Q: What does DFT-PBEsol give for Ca2SiO4 [Fddd, no. 70]?
A: The average electron effective mass is 0.46 mₑ.

Q: What does GFN1-xTB (tight binding) give for Ge5Si3 [Cm, no. 8] (ε_biax = -2% in the (010) plane)?
A: The volume per atom is 22.9 Å³/atom.

Task: estimate the MACE-MPA-0 (machine-learned potential) result for Li2Nb2Se3S [P3m1, no. 156].
Answer: frequency of the lowest Γ-point optical mode (negative values denote imaginary frequencies) 42.78 cm^-1

Q: What does SevenNet-0 (machine-learned potential) give for ErAlO3 [R-3c, no. 167]?
A: The frequency of the lowest Γ-point optical mode (negative values denote imaginary frequencies) is -85.72 cm^-1.

Task: estimate the rev-vdW-DF2 result for TeSe2 [C2/m, no. 12] (ε_biax = -4.5% in the (100) plane).
Answer: volume per atom 29.9 Å³/atom

Task: estimate the r2SCAN+rVV10+SOC result for Mg2Zn3S4Te [R3m, no. 160] (ε_biax = +0.75% in the (0001) plane).
Answer: energy relative to the unstrained structure 0.955 meV atom⁻¹ and mean in-plane stress σ∥ (positive = tensile) 0.898 GPa

Task: estimate the GAM result for MgCuAl [Imma, no. 74].
Answer: volume per atom 15.8 Å³/atom

Q: What does DFT (LDA) give for Pb2Sn2S3Se [R-3m, no. 166] (-4.5% axial strain in the [0001] direction)?
A: The volume per atom is 24.4 Å³/atom.

Q: What does DFT (r2SCAN) give for Mg2SnO4 [Pbam, no. 55]?
A: The relative permittivity εr (electronic contribution, averaged over directions) is 3.332 and the isotropically averaged refractive index n(λ → ∞) is 1.825.

Task: estimate the DFT (r2SCAN) result for WCuNi2 [I-4m2, no. 119] (lattice fixed to that of WPtNi2).
Answer: frequency of the lowest Γ-point optical mode (negative values denote imaginary frequencies) 143.7 cm^-1

Task: estimate the DFT (r2SCAN) result for CdBeZn2S4 [P3m1, no. 156] (+2.25% [1-100]/[0001] shear strain).
Answer: frequency of the lowest Γ-point optical mode (negative values denote imaginary frequencies) 43.43 cm^-1, relative permittivity εr (electronic contribution, averaged over directions) 5.328 and isotropically averaged refractive index n(λ → ∞) 2.308

Q: What does optB88-vdW give for LiNbTe2 [P63/mmc, no. 194]?
A: The hole effective mass (harmonic mean over directions) is 0.864 mₑ.

Task: estimate the DFT (r2SCAN) result for MgB2GeO6 [R-3, no. 148] (ε_biax = +3% in the (11-20) plane).
Answer: calculated electronic band gap 5.05 eV

Q: What does hybrid DFT (HSE06) give for PtAg3 [Pm-3m, no. 221]?
A: The DOS near EF (about ±0.2 eV) is 0.256 states/eV per atom and the mean magnitude of the group velocity on the Fermi surface is 10.98 10⁵ m/s.

Q: What does DFT (r2SCAN) give for MgSc2In [P4/mmm, no. 123]?
A: The frequency of the lowest Γ-point optical mode (negative values denote imaginary frequencies) is 135.5 cm^-1.

Q: What does DFT (r2SCAN) give for Rb4AuHCl2 [P2/m, no. 10]?
A: The E_f is -1.22 eV/atom.